Q: What does HSE06 hybrid DFT give for scandium at the magnesium position (Sc_Mg) in MgO (charge 0, spin 1/2, about D4h symmetry, nucleus: Sc with 6 O at 2.14 to 2.21 Å, part of the defect and with the most spin)?
A: The net spin on the atom (in its Voronoi cell) is 0.752 electrons, the net s spin on the atom (in its PAW sphere) is 0.006 electrons, the net p spin on the atom (in its PAW sphere) is 0.007 electrons and the net d spin on the atom (in its PAW sphere) is 0.753 electrons.

Q: What does r²SCAN with semicore states give for the 36 Zn atoms in a-In–Ga–Zn–O with cation ratio In:Ga:Zn = 2:1:3 (quenched sample no. 4, free of defects) (remark: such values missed their lab check; a learned potential made the glass)?
A: The mean size of the quadrupole coupling C_Q of ⁶⁷Zn (over all) is 19.6 MHz, the mean size of the quadrupole coupling C_Q of ⁶⁷Zn (over the 28 bonded to 4 O) is 19.9 MHz and the mean size of the quadrupole coupling C_Q of ⁶⁷Zn (over the 8 bonded to 5 O) is 18.7 MHz.

Task: estimate the PBEsol ΔSCF on HSE06 geometries result for a Ga atom (bonded to 1 H at 1.88 Å and 4 N at 1.97 to 2.02 Å; bonded to the added H; 3.9 Å into the Al0.25Ga0.75N from the interface at the N face (000-1) of Al0.25Ga0.75N) at interstitial H (charge -1; 4.5 Å into the Al0.25Ga0.75N from the interface at the N face (000-1) of Al0.25Ga0.75N) in a stack of SiO2 on the polar faces of Al0.25Ga0.75N (remark: atoms' shifts narrowly missed their lab check; one small model of the interface).
Answer: core-level Ga 2p binding-energy shift (relative to the mean line inside the Al0.25Ga0.75N without the defect) -0.57 eV, initial-state part of the Ga 2p shift (relative to the mean line inside the Al0.25Ga0.75N without the defect) -0.61 eV and final-state (screening) part of the Ga 2p shift (relative to the mean line inside the Al0.25Ga0.75N without the defect) 0.04 eV

Task: estimate the TASK result for interstitial H near the interface of nitrided SiO2 on Si(110) (bonded to 2 Si (charge +1) or 1 Si (charge -1), 9.4 Å into Si from interface 1) (remark: one site in one model; its depth differs with its charge; the same calculation in HSE06 missed its lab check).
Answer: effective correlation energy U (charge 0) -0.08 eV

Task: estimate the r2SCAN meta-GGA result for scandium at the indium position (Sc_In) in InP (ground-state configuration in each charge state).
Answer: relaxation volume (charge 0) 1.1 Å³, slope of the formation energy with tensile biaxial strain in the (001) plane (charge 0) -4 meV/% and slope of the formation energy with tensile strain under uniaxial stress along [110] (charge 0) -2 meV/%

Task: estimate the r²SCAN with semicore states result for an O atom (bonded to 2 In and 1 Ga at 1.84 to 2.10 Å) in a-In–Ga–Zn–O with cation ratio In:Ga:Zn = 2:3:1 (quenched sample no. 7, free of defects) (remark: such values missed their lab check; a learned potential made the glass).
Answer: quadrupole coupling C_Q of ¹⁷O 3.97 MHz

Task: estimate the LAK on r²SCAN geometries result for an O atom (bonded to 3 Ga; 3.96 Å from the defect) at an O vacancy with one H 4.1 Å away (charge -1; as H on metal; the missing O was bonded to 2 Ga and 1 Zn; the metals nearest to the vacant site are Zn at 1.3 Å, Ga at 1.4 Å, Ga at 2.5 Å, Ga at 3.3 Å and Ga at 3.7 Å) in a-Ga-Zn-O (cation ratio Ga:Zn = 2:1) (remark: such values missed their lab check; a learned potential made the glass; metals trap two of the electrons; includes a lasting rearrangement of the glass).
Answer: quadrupole coupling C_Q of ¹⁷O 5.54 MHz

Q: What does r²SCAN-D4/SMD//B3LYP-D4 with 12 explicit outer waters give for the aqueous equilibrium [Cd(C4H5O6)(H2O)6]⁺ ⇌ [Cd(C4H4O6)(H2O)5] + H2O + H⁺ (ligand, in any protonation state: L-tartrate) (remark: the same calculation in ωB97M-V/SMD missed its lab check; the method's mean absolute error on like measurements is 2.6 log units)?
A: The pKa at 25 °C is 1.1.

Task: estimate the DFT-LDA result for an SnS-type monolayer of SiGeS2 (Si and S above, Ge and S below) (in a form with the polar displacement turned along the zigzag axis, on the polar form's lattice) (remark: not checked against measurements; the gap closes away from the polar form, so it's sensitive to the k-mesh).
Answer: energy relative to the polar form 506.17 meV per 4-atom cell

Q: What does r2SCAN meta-GGA give for Mn on Al's site in ScAl7N8 in Cm (an ordered alloy, on the 2a site with 4 N neighbours at a mean 1.91 Å)?
A: The distance from the Mn atom to its nearest neighbour, N (charge -1) is 2.04 Å and the displacement of the Mn atom from the lattice site (charge -1) is 0.05 Å.

Q: What does harmonic transition-state theory on optB88-vdW//rev-vdW-DF2 give for the reaction Ru(CH2CHCH2)2(cod)* → Ru(CH2CHCH2)(CH2CHCH)(cod)* + H* on Ru(0001) precovered with 7.5 NH per nm² (1.59 nm² cell, cod: 1,5-cyclooctadiene) (remark: the same calculation in rev-vdW-DF2 missed its lab check on clean surfaces' barriers; the layer has a lower arrangement that the search missed; may be too fast, as any rise to the separated fragments isn't counted)?
A: The log10 of the forward rate constant in s⁻¹ (200 °C) is 9.8, the log10 of the forward rate constant in s⁻¹ (300 °C) is 10.3 and the log10 of the forward rate constant in s⁻¹ (400 °C) is 10.7.

Task: estimate the r²SCAN with half a core hole result for an O atom (neighbours Zn at 1.93 Å (which has 4 O), Zn at 2.11 Å (4 O), In at 2.18 Å (5 O), In at 2.33 Å (5 O); 2.49 Å from the defect) at an O vacancy (charge +2; the missing O was bonded to 1 In and 3 Zn; nearest metals Zn at 2.2 Å, In at 2.3 Å, Zn at 2.5 Å, Zn at 2.5 Å and Zn at 3.4 Å) in amorphous In-Ga-Zn oxide (In:Ga:Zn = 3:1:2) (1 eV broadening, energy scale calibrated to ZnO's measured peak) (remark: such values missed their lab check; a learned potential made the glass).
Answer: onset of the O K-edge absorption (where the cross-section reaches 0.25 Mb) 530.98 eV, centroid of the O K-edge absorption (over 528 to 548 eV) 538.34 eV, peak energy of the O K-edge absorption (1st of 4 peaks) 533.5 eV, peak energy of the O K-edge absorption (2nd of 4 peaks) 535.5 eV, peak energy of the O K-edge absorption (3rd of 4 peaks) 539.3 eV and peak energy of the O K-edge absorption (4th of 4 peaks) 545.2 eV

Task: estimate the HSE06 (partly with r²SCAN force constants) + T-matrix and Boltzmann transport result for sulfur at a substitutional site (S_Ge) in Ge (q = +2, n_def = 1 × 10²⁰ cm⁻³, no scattering by free carriers) (remark: the same calculation in r2SCAN missed its lab check on dopants that give free carriers; from a small supercell, whose images affect the defect strongly).
Answer: lattice thermal conductivity at 300 K (with only the defect's mass change) 60.9 W/(m K) and lattice thermal conductivity at 300 K (with only the defect's force-constant change) 51.0 W/(m K)

Q: What does r²SCAN with semicore states give for an O atom (bonded to 3 In and 1 Zn at 1.97 to 2.21 Å) in a-In–Ga–Zn–O with cation ratio In:Ga:Zn = 3:1:1 (quenched sample no. 7, free of defects) (remark: such values missed their lab check; a learned potential made the glass)?
A: The quadrupole coupling C_Q of ¹⁷O is 2.65 MHz.

Q: What does LAK on r²SCAN geometries give for cubic SrTiO3 (Pm-3m) with a 3.7% W fraction on the Ti sublattice (6.2×10²⁰ cm⁻³) (periodic charge-neutral doping, pristine r2SCAN lattice constants, SOC not included) (remark: not checked against measurements)?
A: The Fermi level above the conduction band edge (undoped host with as many electrons in rigid bands) is 0.161 eV and the density of states at the Fermi level (undoped host with as many electrons in rigid bands) is 1.5e+22 per eV per cm³.

Task: estimate the LDA on r²SCAN+rVV10 geometries result for a free-standing (10-10) film of 10 cation layers cut from α (corundum, R-3c) Ga2O3 (indexed on a 5.0 × 5.0 × 13.4 Å cell, with 3 H2O taken up on each face per 67 Å² cell) (remark: the same calculation in r2SCAN+rVV10 missed its lab check).
Answer: surface energy (mean of both faces, relative to the crystal and free H2O at 0 K) 0.38 J/m2 and energy change from the bare film (per H2O taken up, negative if favorable) -2.061 eV